polar Pca2_1 Hf0.5Zr0.5O2(001) slab between the (110) faces of two molybdenum electrodes shorted together, 8 cation planes thick, ordered alloy, bcc Mo strained to fit the film, abrupt single-domain model, polarization counted from cubic fluorite, with Ta in place of the metal of the electrode's first plane at its top interface, polarized toward the top interface, at the interface that the polarization points toward by r²SCAN+rVV10 (remark: not checked against measurements; the film reconstructed here) -> height of the first electrode layer above the film's outermost cations 2.63 Å, Δz_buckling (first electrode layer) 0.52 Å, electrode Bader charge (half nearest the interface) 1.98 e/nm², average net charge on the film's outermost oxygen atoms from Bader analysis -1.34 e, greatest out-of-plane protrusion of the film's O atoms past its interfacial cation layer 1.32 Å
a shorted capacitor of polar (Pca21) Hf0.5Zr0.5O2 (111) between Ru(0001) electrodes, 6 cation planes thick, ordered alloy, hcp Ru strained to fit the film, abrupt single-domain model, polarization counted from cubic fluorite, with In in place of all the outermost cations and 1/2 O removed for each outermost cation at its top interface, polarized toward the top interface, at the interface that the polarization points toward by r²SCAN+rVV10 (remark: not checked against measurements) -> height of the first electrode layer above the film's outermost cations 2.61 Å, Δz_buckling (first electrode layer) 0.06 Å, electrode Bader charge (half nearest the interface) 0.68 e/nm², average net charge on the film's outermost oxygen atoms from Bader analysis -1.11 e, greatest out-of-plane protrusion of the film's O atoms past its interfacial cation layer 1.37 Å
a shorted capacitor of polar (Pca21) ZrO2 (001) between Ti-ended TiN(111) electrodes, 8 cation planes thick, rock-salt TiN strained to fit the film, abrupt single-domain model, polarization counted from cubic fluorite, with 1/2 O removed and 1/2 F added for each outermost cation at its top interface, polarized away from the top interface, at the interface that the polarization points toward by r²SCAN+rVV10 (remark: not checked against measurements; the film reconstructed here) -> height of the first electrode layer above the film's outermost cations 2.60 Å, Δz_buckling (first electrode layer) 0.28 Å, electrode Bader charge (half nearest the interface) 5.69 e/nm², average net charge on the film's outermost oxygen atoms from Bader analysis -1.42 e, greatest out-of-plane protrusion of the film's O atoms past its interfacial cation layer 1.51 Å